Simulation summary

Compound, Space group, Theory, Formation energy from the elements [eV atom⁻¹]
TaSn2, I4/mcm, TPSS, -0.05